Q: What does scattering in proportion to the density of states in r²SCAN with spin-orbit coupling give for tetragonal Hg1 Li2 Sn1 Te4 [I-4] (temperature: 300, doping: 20)?
A: The Seebeck coefficient at 300 K and an electron concentration of 10²⁰ cm⁻³ with a scattering rate proportional to the density of states is -62 μV/K and the Seebeck coefficient at 300 K and a hole concentration of 10²⁰ cm⁻³ (scattering rate proportional to the DOS) is 78 μV/K.

Q: What does scattering in proportion to the density of states in r²SCAN with spin-orbit coupling give for trigonal Bi2 Li1 Na1 Zn2 [P-3m1] (temperature: 300, doping: 20)?
A: The Seebeck coefficient at 300 K and an electron concentration of 10²⁰ cm⁻³ with a scattering rate proportional to the density of states is 25 μV/K and the Seebeck coefficient at 300 K and a hole concentration of 10²⁰ cm⁻³ (scattering rate proportional to the DOS) is -66 μV/K.

Q: What does scattering in proportion to the density of states in r²SCAN with spin-orbit coupling give for cubic Li1 Pb1 Tb3 Te3 [Pm-3m] (temperature: 300, doping: 20)?
A: The Seebeck coefficient at 300 K and an electron concentration of 10²⁰ cm⁻³ with a scattering rate proportional to the density of states is -30 μV/K and the Seebeck coefficient at 300 K and a hole concentration of 10²⁰ cm⁻³ (scattering rate proportional to the DOS) is -16 μV/K.

Q: What does scattering in proportion to the density of states in r²SCAN with spin-orbit coupling give for tetragonal N2 Sr2 Zn1 [I4/mmm] (temperature: 300, doping: 20)?
A: The Seebeck coefficient at 300 K and an electron concentration of 10²⁰ cm⁻³ with a scattering rate proportional to the density of states is -38 μV/K and the Seebeck coefficient at 300 K and a hole concentration of 10²⁰ cm⁻³ (scattering rate proportional to the DOS) is 159 μV/K.

Task: estimate the scattering in proportion to the density of states in r²SCAN with spin-orbit coupling result for rhombohedral Bi2 Cl1 Te1 [R-3m] (temperature: 300, doping: 20).
Answer: Seebeck coefficient at 300 K and an electron concentration of 10²⁰ cm⁻³ with a scattering rate proportional to the density of states -82 μV/K and Seebeck coefficient at 300 K and a hole concentration of 10²⁰ cm⁻³ (scattering rate proportional to the DOS) -116 μV/K

Task: estimate the scattering in proportion to the density of states in r²SCAN with spin-orbit coupling result for Bi2Sb2Te3 [R-3m] (temperature: 300, doping: 20).
Answer: Seebeck coefficient at 300 K and an electron concentration of 10²⁰ cm⁻³ with a scattering rate proportional to the density of states -50 μV/K and Seebeck coefficient at 300 K and a hole concentration of 10²⁰ cm⁻³ (scattering rate proportional to the DOS) -25 μV/K

Task: estimate the scattering in proportion to the density of states in r²SCAN result for rhombohedral Cu3 Na3 P2 [R-3m] (temperature: 300, doping: 20).
Answer: Seebeck coefficient at 300 K and an electron concentration of 10²⁰ cm⁻³ with a scattering rate proportional to the density of states -93 μV/K and Seebeck coefficient at 300 K and a hole concentration of 10²⁰ cm⁻³ (scattering rate proportional to the DOS) 113 μV/K

Q: What does scattering in proportion to the density of states in r²SCAN with spin-orbit coupling give for vacancy-ordered double perovskite Cs2PtI6 (temperature: 300, doping: 20)?
A: The Seebeck coefficient at 300 K and an electron concentration of 10²⁰ cm⁻³ with a scattering rate proportional to the density of states is -67 μV/K and the Seebeck coefficient at 300 K and a hole concentration of 10²⁰ cm⁻³ (scattering rate proportional to the DOS) is 124 μV/K.

Q: What does scattering in proportion to the density of states in PBE with spin-orbit coupling give for rhombohedral ordered HfBr0.5Cl0.5 [R3m] (temperature: 300, doping: 20)?
A: The Seebeck coefficient at 300 K and an electron concentration of 10²⁰ cm⁻³ with a scattering rate proportional to the density of states is 37 μV/K and the Seebeck coefficient at 300 K and a hole concentration of 10²⁰ cm⁻³ (scattering rate proportional to the DOS) is 98 μV/K.

Q: What does scattering in proportion to the density of states in r²SCAN with spin-orbit coupling give for cubic Ga1 Li2 Tb1 [Fm-3m] (temperature: 300, doping: 20)?
A: The Seebeck coefficient at 300 K and an electron concentration of 10²⁰ cm⁻³ with a scattering rate proportional to the density of states is -23 μV/K and the Seebeck coefficient at 300 K and a hole concentration of 10²⁰ cm⁻³ (scattering rate proportional to the DOS) is -12 μV/K.

Task: estimate the scattering in proportion to the density of states in r²SCAN with spin-orbit coupling result for Sb4Te2Se [R-3m] (temperature: 300, doping: 20).
Answer: Seebeck coefficient at 300 K and an electron concentration of 10²⁰ cm⁻³ with a scattering rate proportional to the density of states -80 μV/K and Seebeck coefficient at 300 K and a hole concentration of 10²⁰ cm⁻³ (scattering rate proportional to the DOS) -6 μV/K